Computed values

Formula & Symmetry & Case & Theory & Remark & Defect formation energy [eV] \\
\hline
monoclinic niobium ruthenium silicide Nb$_2$RuSi$_2$ & #12 & neutral silicon vacancy (V$_\text{Si}$), 30-atom cell, from the pure elements & hybrid DFT (HSE06) & doubtful: it includes the strain energy of another functional's geometry & 4.20 \\
orthorhombic Cd$_3$STe$_3$Zn & #38 & neutral zinc vacancy (V$_\text{Zn}$), 32-atom cell, from the pure elements & r²SCAN+rVV10 & - & 2.01 \\